We ran Boltzmann equation in the hybrid HSE06, with Te's mass set to 79 on La₂SnTe (I4₁/amd) (temperature: 300, grain: 20, mass of: Te, mass: 79.0) and found that its mean width of the phonons, as a share of their frequency, at 300 K by the Boltzmann equation in HSE06, with one element's mass changed is 0.55 %, its share of the lattice thermal conductivity that is tunnelling between modes at 300 K by the Boltzmann equation in HSE06, with one element's mass changed is 1.46 %, its share of the heat-carrying phonons' scattering that is by four-phonon collisions at 300 K by the Boltzmann equation in HSE06, with one element's mass changed is 12.8 % and its free path beyond which half of the heat is carried at 300 K by the Boltzmann equation in HSE06, with one element's mass changed is 54.7 nm.

We ran Boltzmann equation in the hybrid HSE06, with O's mass set to 64 on CoO₆Pt₃ (Cmmm) (temperature: 300, mass of: O, mass: 64.0) and found that its mean width of the phonons, as a share of their frequency, at 300 K by the Boltzmann equation in HSE06, with one element's mass changed is 0.76 %, its share of the lattice thermal conductivity that is tunnelling between modes at 300 K by the Boltzmann equation in HSE06, with one element's mass changed is 1.16 %, its share of the heat-carrying phonons' scattering that is by four-phonon collisions at 300 K by the Boltzmann equation in HSE06, with one element's mass changed is 9.7 % and its free path beyond which half of the heat is carried at 300 K by the Boltzmann equation in HSE06, with one element's mass changed is 56.5 nm.